Q: What does HSE06 hybrid DFT give for Ag1 Au4 (C2/m)?
A: The density of states within about 0.4 eV of the Fermi level is 0.219 states/eV per atom.